First-principles data

compound, space group, functional, lattice thermal conductivity in its best direction at 600 K by the Boltzmann equation in r2SCAN [W/(m K)]
MgAl2O4 spinel, "Fd-3m, #227", DFT (r2SCAN), 15.44